First-principles data

* aqueous [Zn(NO3)2(H2O)4], octahedral, singlet, ligand bound by 2 O; ligand, in any protonation state: nitrate: ωB97M-V/SMD//B3LYP-D4 with no outer waters WBI(Zn–O_ligand) 0.11, minimum Zn–water Wiberg bond order 0.11, WBI_max(Zn–OH₂) 0.12